Calculated properties

the reaction Co(iPr-amd)2* → Co(CH3CH(CH2)NC(CH3)NCH(CH3)CH3)(iPr-amd)* + H* on Co/Si-terminated CoSi(100) (iPr-amd: N,N'-diisopropylacetamidinate) was studied in RPBE//rev-vdW-DF2 (remark: close to its periodic image, so may depend on the cell's size; may be bound too weakly, as this method favours another spin; the barrier may be too low, as DFT didn't follow the whole path), where its activation barrier from the adsorbed reactant equals 0.63 eV.
Within transition-state theory on ωB97M(2)//PBE0-D3(BJ), the gas-phase reaction Zr(NMe2)4 + H2S → Zr(NMe2)3(SH) + HNMe2 (remark: not checked against measurements; the reactants first form a complex; the barrier from the reactants' complex may be much higher) is found to have a log10 of the rate per molecule in s⁻¹ under 100 Pa of the co-reactant (200 °C) of 2.1, a log10 of the rate per molecule in s⁻¹ under 100 Pa of the co-reactant (300 °C) of 2.1 and a log10 of the rate per molecule in s⁻¹ under 100 Pa of the co-reactant (400 °C) of 2.2.